DFT results

P21/c monoclinic ZrO2 with cation-site La (3.12%) and anion-site H (1.56%) (unstressed, disorder represented by a single Zr31LaO63H quasirandom cell) was studied in r2SCAN+rVV10, where its mean Bader charge of La equals 2.12 e, its mean Bader charge of Zr equals 2.68 e, its mean Bader charge of O equals -1.34 e and its mean Bader charge of H equals -0.62 e.